Calculated properties

Within r²SCAN+U, SrMnSeO6 in P312 (at 600 K) is found to have a κ-weighted median phonon group velocity for transport along the least conductive direction of 2.2 km/s and a median τ of heat-carrying phonons along the direction of lowest κ of 6.1 ps. Within r²SCAN+rVV10, Cs2UO2Se2 in C2/m, No. 12 (temp. 300 K) is found to have a median vg (heat carriers, highest-κ direction) of 1.1 km/s and a κ-weighted median phonon lifetime for transport along the most conductive direction of 7.4 ps. Within DFT-r2SCAN, Mg4NF5 in C2/m, No. 12 (temp. 300 K) is found to have a median vg (heat carriers, highest-κ direction) of 3.0 km/s and a κ-weighted median phonon lifetime for transport along the most conductive direction of 0.82 ps. KAlSiS4 in I-4, No. 82 (temp. 300 K) was studied in r²SCAN+rVV10, where its median vg (heat carriers, highest-κ direction) equals 1.8 km/s and its κ-weighted median phonon lifetime for transport along the most conductive direction equals 1.4 ps. Within r²SCAN+rVV10, CrS2 in R3m (at 300 K) is found to have a median vg (heat carriers, highest-κ direction) of 3.2 km/s and a κ-weighted median phonon lifetime for transport along the most conductive direction of 17 ps. GaTeCl in Pnnm, No. 58 (temp. 600 K) was studied in r²SCAN+rVV10, where its median vg (heat carriers, highest-κ direction) equals 1.5 km/s and its κ-weighted median phonon lifetime for transport along the most conductive direction equals 4.3 ps. the silver magnesium platinum oxide AgMgPt2O6 in Cmmm, No. 65 (temp. 300 K) was studied in DFT-r2SCAN, where its median vg (heat carriers, highest-κ direction) equals 2.7 km/s and its κ-weighted median phonon lifetime for transport along the most conductive direction equals 16 ps. CuMgO2 in I41/amd (at 300 K) was studied in DFT-r2SCAN, where its median vg (heat carriers, highest-κ direction) equals 3.2 km/s and its κ-weighted median phonon lifetime for transport along the most conductive direction equals 16 ps.